Compound	Space group	Case	Method	Nearest-neighbour F–Mg distance, charge state +1 [Å]	off-center distance of the F dopant, charge state +1 [Å]	Nearest-neighbour F–Mg distance, charge state -1 [Å]	off-center distance of the F dopant, charge state -1 [Å]
MgZn7Se8	F-43m	F on Se's site, an ordered alloy, on the 16e site with 3 Zn + 1 Mg neighbours at a mean 2.47 Å	DFT-HSE06	1.89	0.64	1.86	1.32